* Li5InTe3 (Pnma): hybrid DFT (HSE06) calculated direct gap Eg^dir 2.28 eV, calculated Eg^SOC 1.94 eV
* Ca2DyTaO6 (P21/c): hybrid DFT (HSE06) (remark: 4f levels left out) calculated direct gap Eg^dir 5.71 eV
* V2TeO7 (P212121): hybrid DFT (HSE06) calculated direct gap Eg^dir 4.20 eV, calculated Eg^SOC 4.10 eV
* BaCaCdGa2GeO8 (P3): hybrid DFT (HSE06) calculated direct gap Eg^dir 3.60 eV